Calculated properties

monoclinic IGZO [#10], Hg_Ga, Ga and Zn ordered in rows, charge 0, spin 1/2, about Cs symmetry, nucleus: Hg with 5 O at 2.09 to 2.21 Å, part of the defect, 2.18 Å from the atom with the most spin by r2SCAN on HSE06 geometries (remark: the isotropic part lacks core polarization) -> isotropic ¹⁹⁹Hg hyperfine coupling a -1358 MHz, axial ¹⁹⁹Hg hyperfine coupling b (A∥ = a + 2b) 121 MHz